Calculated properties

amorphous SiO2 with 4.1 OH per nm², reaction O-[C8H11O2Si]* + MoO2Cl2 → O-MoOCl2(O[C8H11O2Si])* at a full inhibitor layer of trimethoxy(phenyl)silane (bound by SiPh(OMe)3 + H* → SiC8H11O2* + CH4O; 2.1 per nm²), less one molecule per cell,, 1.45 nm² cell
functional: r²SCAN+rVV10
remark: one patch of a glass that a learned potential made; the reference layer relaxed to a lower form; the slab has a lower form
shorter active Si-O distance in the transition state: 1.84 Å
transition-state Si-O distance of the reacting pairs, longer of the two: 1.99 Å
d_TS(Mo–O), reacting atoms: 2.14 Å